DFT results

crystal; system; method; remark; result; lab value
Cr(110)/polar orthorhombic hafnia-structured ZrO2(110) stack; -; r²SCAN+rVV10 with HSE06 band edges; -; n-type Schottky barrier height 1.36 eV; -
PdSi/6H-SiC(0001) metal-semiconductor junction; -; r²SCAN with HSE06 band edges; this method failed its lab check; "n-type Schottky barrier height 1.41 eV; p-type Schottky barrier height 1.50 eV"; -
Fd-3m LaRu2(111) on P63mc BeO(0001)A; -; r²SCAN+rVV10 with HSE06 band edges; this method failed a lab check: a barrier's change between two metals on one substrate; "n-type Schottky barrier height 4.83 eV; p-type Schottky barrier height 4.76 eV"; -
HfSi/ZnTe(001) metal-semiconductor junction; -; r²SCAN with HSE06 band edges; "this method failed a lab check: a barrier's change between two contacts on one III–V crystal; this method failed a lab check: a barrier's change between two nitrides or other such compounds on Si or Ge"; "n-type Schottky barrier height 1.23 eV; p-type Schottky barrier height 0.73 eV"; -
Fm-3m NbN(100) on R-3c Al2O3(01-12); -; r²SCAN+rVV10 with HSE06 band edges; this method failed a lab check: a barrier's change between two metals on one substrate; "n-type Schottky barrier height 3.59 eV; p-type Schottky barrier height 4.60 eV"; -
P-62m TaN(11-20) on I4/mmm Ba3In2O6(001); -; r²SCAN+rVV10 with HSE06 band edges; this method failed a lab check: a barrier's change between two metals on one substrate; "n-type Schottky barrier height -0.25 eV; p-type Schottky barrier height 2.37 eV"; -
Ti3SiC2/InP(100) metal-semiconductor junction; -; r²SCAN with HSE06 band edges; "this method failed a lab check: a barrier's change between two contacts on one III–V crystal; this method failed a lab check: a barrier's change between two nitrides or other such compounds on Si or Ge"; "n-type Schottky barrier height 0.15 eV; p-type Schottky barrier height 1.19 eV"; -
ThN(100) (Fm-3m) on InGaAs2(001) (P-4m2) [zincblende (100)]; -; r²SCAN+rVV10 with HSE06 band edges; this method failed a lab check: a barrier's change between two metals on one substrate; "n-type Schottky barrier height -0.03 eV; p-type Schottky barrier height 0.59 eV"; -
Al(111)/NaF(001) stack; -; r²SCAN+rVV10 with HSE06 band edges; -; n-type Schottky barrier height 2.58 eV; -
V2AlC/Ge(100) metal-semiconductor junction; -; r²SCAN with HSE06 band edges; this method failed its lab check; "n-type Schottky barrier height 0.55 eV; p-type Schottky barrier height 0.10 eV"; -
VIr3/SiGe(110) metal-semiconductor junction; -; r²SCAN with HSE06 band edges; this method failed its lab check; "n-type Schottky barrier height 0.80 eV; p-type Schottky barrier height 0.24 eV"; -
the interface of TiN(111) on GaN(10-10); -; r2SCAN meta-GGA; "an idealized interface; this method failed its lab check on Si and Ge"; "electron SBH 0.66 eV; p-type Schottky barrier height 1.69 eV"; -
monolayer arsenene on NiSi2(110); -; r²SCAN+rVV10 with HSE06 band edges; this method failed a lab check: a barrier's change between two contacts, against spectra; "n-type Schottky barrier height 0.675 eV; p-type Schottky barrier height 1.43 eV"; -
Ru substituting for Ti at the interface between C49-TiSi2(010) and Si0.5Ge0.5(001); incorporated dose: 1.62x10^14 at/cm2; HSE06 hybrid DFT; "an idealized interface; the same calculation in r2SCAN failed its lab check"; "electron SBH 0.51 eV; p-type Schottky barrier height 0.42 eV"; -
Pd/diamond(100) metal-semiconductor junction; -; r²SCAN with HSE06 band edges; this method failed its lab check; "n-type Schottky barrier height 4.17 eV; p-type Schottky barrier height 1.12 eV"; Pd on C (diamond): Schottky barrier for holes -0.27 eV (hydrogen-terminated surface)
Hf0.8Si0.2O2 on top of SiGe; -; r²SCAN with hybrid band edges; "a learned potential made the glass; this method failed its lab check"; "electron tunneling barrier 2.363 eV; hole tunneling barrier 3.356 eV"; -
Zr2Ag/InGaAs2(001) metal-semiconductor junction; -; r²SCAN with HSE06 band edges; this method failed its lab check; "n-type Schottky barrier height -0.24 eV; p-type Schottky barrier height 0.75 eV"; -
Nb4O5(100) (P42/nmc) on Si2N2O(110) (Cmc21); -; r²SCAN+rVV10 with HSE06 band edges; this method failed a lab check: a barrier's change between two metals on one substrate; "n-type Schottky barrier height 3.46 eV; p-type Schottky barrier height 3.19 eV"; -
Pd3B/AlN(0001) metal-semiconductor junction; -; r²SCAN with HSE06 band edges; this method failed its lab check; "n-type Schottky barrier height 2.79 eV; p-type Schottky barrier height 2.82 eV"; -
PdGa/BP(001) metal-semiconductor junction; -; r²SCAN with HSE06 band edges; this method failed its lab check; "n-type Schottky barrier height 1.25 eV; p-type Schottky barrier height 0.69 eV"; -
Pt2Si/Si(100) metal-semiconductor junction, with C segregated at the interface; -; r²SCAN with HSE06 band edges; this method failed its lab check; "n-type Schottky barrier height 0.58 eV; p-type Schottky barrier height 0.54 eV"; -
Ru(0001) on Li2O(111) (antifluorite structure); -; r²SCAN+rVV10 with HSE06 band edges; -; n-type Schottky barrier height 5.11 eV; -
PtSi/CdS(0001) metal-semiconductor junction; -; r²SCAN with HSE06 band edges; "this method failed a lab check: a barrier's change between two contacts on one III–V crystal; this method failed a lab check: a barrier's change between two nitrides or other such compounds on Si or Ge"; "n-type Schottky barrier height 0.00 eV; p-type Schottky barrier height 2.16 eV"; -
PtSe2(0001) (P-3m1) on BAs(110) (F-43m); -; r²SCAN+rVV10 with HSE06 band edges; this method failed a lab check: a barrier's change between two metals on one substrate; "n-type Schottky barrier height 1.33 eV; p-type Schottky barrier height 0.42 eV"; -